## Al<sub>2</sub>MgSiP<sub>4</sub> (space group Pmn2<sub>1</sub>)
r²SCAN results
mass density: 2.30 g cm⁻³
cohesive energy: 4.02 eV/atom

## Ti<sub>4</sub>O<sub>3</sub>NF<sub>4</sub> (space group P4/mmm)
r²SCAN results
mass density: 4.26 g cm⁻³
signed distance to the hull of all other phases (positive above): 28 meV/atom
cohesive energy: 6.15 eV/atom
density of states at the Fermi level: 0.24 per eV per atom

## magnesium hafnium boride (Mg<sub>2</sub>HfB<sub>6</sub>) (space group P6/mmm)
r²SCAN results
mass density: 5.52 g cm⁻³
signed distance to the hull of all other phases (positive above): 23 meV/atom
cohesive energy: 5.67 eV/atom
density of states at the Fermi level: 0.18 per eV per atom

## In2Se3 (space group C2)
r2SCAN+rVV10 results
mass density: 5.96 g cm⁻³
signed distance to the hull of all other phases (positive above): -21 meV/atom
cohesive energy: 3.35 eV/atom
experimental value: In2Se3 (orthorhombic): density = 5.67 g/cm³; In2Se3 (phase not stated): cohesive energy = 3.05 eV per atom (heats of formation)

## W<sub>3</sub>Ta<sub>2</sub>OsAl<sub>2</sub>Mg<sub>2</sub>Ba<sub>10</sub>O<sub>30</sub> (space group Immm)
r2SCAN+U results
mass density: 7.78 g cm⁻³
signed distance to the hull of all other phases (positive above): 60 meV/atom

## Hg<sub>2</sub>MgRbCsTe<sub>4</sub> (space group Ima2)
r2SCAN+rVV10 results
mass density: 5.74 g cm⁻³
signed distance to the hull of all other phases (positive above): 14 meV/atom
cohesive energy: 2.46 eV/atom

## rock salt dysprosium arsenide
GGA-PBEsol results
mass density: 8.37 g cm⁻³
density of states at the Fermi level: 0.12 per eV per atom

## SOF<sub>7</sub>B (space group R3m)
r2SCAN+rVV10 results
mass density: 2.57 g cm⁻³
signed distance to the hull of all other phases (positive above): 89 meV/atom
cohesive energy: 4.06 eV/atom

## intermetallic ZrBe<sub>2</sub> (space group P6/mmm)
r²SCAN results
mass density: 4.43 g cm⁻³
signed distance to the hull of all other phases (positive above): 23 meV/atom
cohesive energy: 4.62 eV/atom
density of states at the Fermi level: 0.56 per eV per atom
experimental value: density = 4.429 g/cm³ (X-ray density)

## MgSb2S4 (space group R-3m)
r2SCAN+rVV10 results
mass density: 4.16 g cm⁻³
signed distance to the hull of all other phases (positive above): 76 meV/atom
cohesive energy: 3.45 eV/atom

## ZnSc3B5 (space group Cmcm, No. 63)
r²SCAN results
mass density: 4.22 g cm⁻³
signed distance to the hull of all other phases (positive above): 52 meV/atom
cohesive energy: 5.71 eV/atom
density of states at the Fermi level: 0.28 per eV per atom

## Sn<sub>2</sub>Tl<sub>2</sub>TeS<sub>4</sub> (space group C2/c)
r2SCAN+rVV10 results
mass density: 6.01 g cm⁻³
signed distance to the hull of all other phases (positive above): 8 meV/atom
cohesive energy: 3.41 eV/atom

## intermetallic FeCoNiGa (space group F-43m)
r²SCAN results
mass density: 8.60 g cm⁻³
signed distance to the hull of all other phases (positive above): 54 meV/atom
cohesive energy: 4.48 eV/atom
density of states at the Fermi level: 0.45 per eV per atom

## LiW2O6 (space group P42/mnm)
r²SCAN results
mass density: 7.80 g cm⁻³
signed distance to the hull of all other phases (positive above): 46 meV/atom
cohesive energy: 6.13 eV/atom
density of states at the Fermi level: 0.30 per eV per atom

## Al<sub>2</sub>Fe<sub>2</sub>Sb<sub>2</sub>O<sub>9</sub> (space group Pbam)
r2SCAN+U results
mass density: 4.93 g cm⁻³
signed distance to the hull of all other phases (positive above): 20 meV/atom

## Fe5O8 (space group P43212)
r2SCAN+U results
mass density: 4.66 g cm⁻³
signed distance to the hull of all other phases (positive above): 73 meV/atom

## La3Ga3Al2O12 (space group Ia-3d)
r²SCAN results
mass density: 5.88 g cm⁻³
signed distance to the hull of all other phases (positive above): 28 meV/atom
cohesive energy: 6.12 eV/atom

## In<sub>2</sub>TeSe<sub>2</sub> (space group I4<sub>1</sub>md)
r2SCAN+rVV10 results
mass density: 5.05 g cm⁻³
signed distance to the hull of all other phases (positive above): 9 meV/atom
cohesive energy: 3.22 eV/atom

## ThCeON2 (space group P3m1, No. 156)
r²SCAN results
mass density: 8.95 g cm⁻³
signed distance to the hull of all other phases (positive above): 43 meV/atom
cohesive energy: 6.85 eV/atom

## intermetallic HfMo (space group Pm-3m)
r²SCAN results
mass density: 12.56 g cm⁻³
cohesive energy: 5.93 eV/atom
density of states at the Fermi level: 1.826 per eV per atom

## rhombohedral potassium niobium oxide
r2SCAN+rVV10 results
mass density: 4.65 g cm⁻³
signed distance to the hull of all other phases (positive above): -91 meV/atom
cohesive energy: 6.06 eV/atom
experimental value: KNbO3 (Amm2): density = 4.59 g/cm³ (298 K)

## neptunium tungsten oxide (NpWO<sub>6</sub>) (space group I4/m)
r2SCAN+U results
mass density: 7.13 g cm⁻³
signed distance to the hull of all other phases (positive above): 74 meV/atom

## SnGeO<sub>4</sub> (space group P2<sub>1</sub>/c)
r²SCAN results
mass density: 6.65 g cm⁻³
signed distance to the hull of all other phases (positive above): 35 meV/atom
cohesive energy: 4.89 eV/atom

## intermetallic ScPtAl (space group Cmcm)
BEEF-vdW results
mass density: 8.31 g cm⁻³
density of states at the Fermi level: 0.44 per eV per atom

## Ti2Nb2Te (space group P4/nmm)
r2SCAN+rVV10 results
mass density: 6.87 g cm⁻³
signed distance to the hull of all other phases (positive above): 80 meV/atom
cohesive energy: 5.46 eV/atom
density of states at the Fermi level: 0.94 per eV per atom

## Ge<sub>2</sub>SeS (space group R3m)
r2SCAN+rVV10 results
mass density: 4.72 g cm⁻³
signed distance to the hull of all other phases (positive above): 21 meV/atom
cohesive energy: 3.72 eV/atom

## La2Cu3Si5 (space group P4mm)
GGA-PBEsol results
mass density: 5.99 g cm⁻³
signed distance to the hull of all other phases (positive above): 41 meV/atom
density of states at the Fermi level: 0.25 per eV per atom

## strontium yttrium oxide (Sr<sub>3</sub>YO<sub>4</sub>) (space group P2/c)
r2SCAN+rVV10 results
mass density: 5.42 g cm⁻³
signed distance to the hull of all other phases (positive above): 87 meV/atom
cohesive energy: 5.75 eV/atom
density of states at the Fermi level: 0.20 per eV per atom

## intermetallic Mn<sub>5</sub>Pt<sub>7</sub> (space group Pmmm)
r²SCAN results
mass density: 15.28 g cm⁻³
signed distance to the hull of all other phases (positive above): 59 meV/atom
cohesive energy: 5.28 eV/atom
density of states at the Fermi level: 0.43 per eV per atom

## Sn<sub>2</sub>Ge<sub>3</sub>PI (space group Fdd2)
r²SCAN results
mass density: 5.44 g cm⁻³
signed distance to the hull of all other phases (positive above): 176 meV/atom
cohesive energy: 3.22 eV/atom

## SiC (space group R-3m)
r²SCAN results
mass density: 3.18 g cm⁻³
signed distance to the hull of all other phases (positive above): 80 meV/atom
cohesive energy: 6.36 eV/atom
experimental value: SiC (4-layer polytype, P63mc): density = 3.21 g/cm³ (ceramic, sintered, mixed 4H/6H, powder with 0.6 wt% O); SiC (β, F-43m): cohesive energy = 1227 kJ/mol (0 K, from formation enthalpies)

## vanadium disilicide (space group F222)
r²SCAN results
mass density: 4.75 g cm⁻³
signed distance to the hull of all other phases (positive above): 9 meV/atom
cohesive energy: 5.12 eV/atom
density of states at the Fermi level: 0.44 per eV per atom
experimental value: VSi2 (P6222): density = 4.6 g/cm³ (300 K)